Al2TeSe, two-dimensional crystal, with the lattice vectors of Ga2TeSe | DFT-HSE06 | theoretical bandgap 2.48 eV
PbHg3Se2Te2 (Pm) | SevenNet-l3i5 (machine-learned potential) (remark: without LO-TO splitting) | highest optical phonon frequency at Γ 153 cm⁻¹